Computed values

formula  space group  system  method  result
monoclinic Li5TaO5  C2/m  +1.6% uniaxial strain along [100]  PBE  energy relative to the unstrained cell 0.925 meV/atom; uniaxial stress, positive in tension 2.204 GPa
MgZnO2  Cm  +1% biaxial strain in the (010) plane  SevenNet-0 (machine-learned potential)  energy relative to the unstrained cell 1.348 meV/atom; mean in-plane stress, positive in tension 1.766 GPa
β-Ta  P42/mnm  -2% uniaxial strain along [001]  SevenNet-l3i5 (machine-learned potential)  energy relative to the unstrained cell 2.627 meV/atom; uniaxial stress, positive in tension -2.218 GPa
trigonal PtS2  P-3m1  -1.5% uniaxial strain along [11-20], other dimensions held  PBE+D3(BJ)  energy relative to the unstrained cell 2.934 meV/atom; uniaxial stress, positive in tension -3.564 GPa
K2MnF4  I4/mmm  +1.5% uniaxial strain along [110]  SevenNet-l3i5+D3(BJ) (machine-learned potential)  energy relative to the unstrained cell 0.519 meV/atom; uniaxial stress, positive in tension 0.657 GPa
ordered W0.5Mo0.5Se2  -  freestanding sheet, -1% biaxial strain in its plane  Stillinger-Weber (force field)  energy relative to the unstrained cell 2.896 meV/atom; mean in-plane stress, positive in tension -1.510 N/m
Si3C5  -  sheet, -1.6% biaxial strain in its plane  GFN1-xTB (tight binding)  energy relative to the unstrained cell 5.314 meV/atom; mean in-plane stress, positive in tension -2.588 N/m
cubic LaSnAlTiO6  F-43m  -2.4% uniaxial strain along [001]  PET-OMAD-S (machine-learned potential)  energy relative to the unstrained cell 5.467 meV/atom; uniaxial stress, positive in tension -6.364 GPa
Sn  Fm-3m  +2.4% uniaxial strain along [111], other dimensions held  GFN1-xTB (tight binding)  energy relative to the unstrained cell 12.86 meV/atom; uniaxial stress, positive in tension 8.179 GPa
orthorhombic Ba2In2O5  -  -2.25% uniaxial strain along [100], other dimensions held  PBEsol  energy relative to the unstrained cell 4.516 meV/atom; uniaxial stress, positive in tension -3.679 GPa
inverse perovskite Ba3PbO  Pm-3m  -2.4% biaxial strain in the (001) plane  RPBE  energy relative to the unstrained cell 8.601 meV/atom; mean in-plane stress, positive in tension -1.728 GPa
monoclinic SnGe2Te3  Cm  -1% biaxial strain in the (100) plane  PET-OMat-S (machine-learned potential)  energy relative to the unstrained cell 1.774 meV/atom; mean in-plane stress, positive in tension -0.937 GPa
orthorhombic GeSi11  Pmm2  +2% uniaxial strain along [010]  PBEsol  energy relative to the unstrained cell 3.916 meV/atom; uniaxial stress, positive in tension 3.021 GPa
gamma-WO3  -  +3% biaxial strain in the (001) plane  PBE  energy relative to the unstrained cell 5.251 meV/atom; mean in-plane stress, positive in tension 2.401 GPa
trigonal ordered GaTe0.5Se0.25S0.25  P3m1  +2.4% biaxial strain in the (0001) plane, other dimensions held  LDA  energy relative to the unstrained cell 10.16 meV/atom; mean in-plane stress, positive in tension 2.505 GPa
rhombohedral GaB4N3P2  R3m  +2% biaxial strain in the (0001) plane  PET-OMAD-S (machine-learned potential)  energy relative to the unstrained cell 9.637 meV/atom; mean in-plane stress, positive in tension 8.121 GPa